Simulation summary

Q: What does harmonic transition-state theory on rev-vdW-DF2 give for scission of surface-bound CCHCHC(C)O into surface-bound CHCHC and CCO on Rh(211) (remark: this method missed its lab check on barriers)?
A: The lg(k_fwd/s⁻¹) at 200 °C is 2.4, the lg(k_fwd/s⁻¹) at 300 °C is 4.4, the lg(k_fwd/s⁻¹) at 400 °C is 5.8 and the log10 of the reverse reaction rate per site in s⁻¹ at unit coverages and 300 °C is 2.3.

Q: What does harmonic transition-state theory on r2SCAN+rVV10//rev-vdW-DF2 give for the reaction CHCHCCHCH* → CHCHC* + C2H2* on Al-terminated θ-CuAl2(001) (remark: the same calculation in rev-vdW-DF2 missed its lab check on barriers; a much lower path may exist)?
A: The lg(k_fwd/s⁻¹) at 200 °C is -1.6, the lg(k_fwd/s⁻¹) at 300 °C is 0.9, the lg(k_fwd/s⁻¹) at 400 °C is 2.7 and the log10 of the reverse reaction rate per site in s⁻¹ at unit coverages and 300 °C is 6.7.

Task: estimate the harmonic transition-state theory on rev-vdW-DF2 result for the reaction cyclo[C(CH(CH3)2)CHCHC(CH2)CHCH]* → cyclo[C(C(CH3)2)CHCHC(CH2)CHCH]* + H* on Ru(0001) (remark: this method missed its lab check on barriers).
Answer: lg(k_fwd/s⁻¹) at 200 °C 8.5, lg(k_fwd/s⁻¹) at 300 °C 9.2, lg(k_fwd/s⁻¹) at 400 °C 9.7 and log10 of the reverse reaction rate per site in s⁻¹ at unit coverages and 300 °C 6.2

Task: estimate the harmonic transition-state theory on r2SCAN+rVV10//rev-vdW-DF2 result for the reaction Ir(CH2CHCHCH2)(Cp)* → Ir(CH2CHCHCH2)* + (Cp)* on Ir(111) (remark: the same calculation in rev-vdW-DF2 missed its lab check on barriers; the saddle is mainly another motion than the bond's breaking).
Answer: lg(k_fwd/s⁻¹) at 200 °C 6.7, lg(k_fwd/s⁻¹) at 300 °C 7.7, lg(k_fwd/s⁻¹) at 400 °C 8.5, log10 of the reverse reaction rate per site in s⁻¹ at unit coverages and 300 °C -20.4 and log10 γ at 300 °C, γ = reaction probability per gas-surface collision 0.0